DFT results

At the HSE06 on r2SCAN geometries level, a Zn atom (bonded to 4 O; 2.91 Å from the defect) at interstitial H (charge +1; as a hydroxyl; nearest metals Ga at 2.4 Å, In at 2.6 Å, In at 2.8 Å, Zn at 2.9 Å and Ga at 3.1 Å) in InGaZnO4 quenched into the amorphous state at 270 K ps⁻¹ (remark: such values missed their lab check; a learned potential made the glass) shows a ⁶⁷Zn NQCC (C_Q) of 24.9 MHz.